{"compound": "rhombohedral Ti2PtNiGe2", "space_group": "R3m, No. 160", "system": "-1% uniaxial strain along [0001]", "method": "PBEsol", "remark": "doubtful", "one-third of the trace of the high-frequency dielectric tensor": 20.81, "n∞ (orientational average)": 4.562}
{"compound": "orthorhombic MgCd5Te6", "space_group": "C222, No. 21", "method": "HSE06", "longest Cd–X distance (X = first-shell neighbor) [Å]": 2.843}